First-principles data

| crystal | symmetry | case | theory | remark | result | experiment |
|---|---|---|---|---|---|---|
| tetragonal Ga2AlP2As (1 0 0) | I-4m2, No. 119 | thickness t = 3.9 Å | r2SCAN | doubtful: it includes the strain energy of another functional's geometry | surface energy 0.70 J/m² | - |
| B4 MgO (10-10) | - | thickness t = 11.4 Å | HSE03 | - | CBM depth below vacuum 2.29 eV | MgO (Fm-3m): electron affinity 1.2 eV |
| trigonal ordered In0.25Al0.75N (11-20) | P3m1, No. 156 | thickness t = 4.8 Å | PBEsol | - | surface energy 1.96 J/m² | - |
| NbAs | I41md | (100) surface, 3.5 Å film | PBE | - | surface energy 1.70 J/m² | - |
| monoclinic Al5GeH18 | C2, No. 5 | well-separated dopants | r2SCAN0 | - | calculated largest energy gap near the Fermi level 2.740 eV; calculated occupied-unoccupied gap 2.740 eV | - |
| tetragonal LaBi2O4Cl | P4/mmm, No. 123 | neutral O self-interstitial (O_{i}), 32 atoms/cell | PBEsol+D3(BJ) | doubtful: the moment doesn't fit the electron count, so bands are partly filled on this k-mesh | total spin moment ms of the cell 1.731 Bohr magnetons; max. atomic spin moment ms 0.442 Bohr magnetons | - |
| monoclinic ordered Zr0.2Ti0.8N (1 0 0) | C2/m, No. 12 | thickness t = 17.5 Å | PBEsol | - | average distance from each atom to its closest neighbor 2.039 Å; height difference between the highest and lowest nuclei in the film 16.31 Å; smallest interatomic separation 1.887 Å | - |
| triclinic KLi4TaO5 | P-1, No. 2 | - | LDA | - | mean atomic volume 10.2 Å³ per atom | - |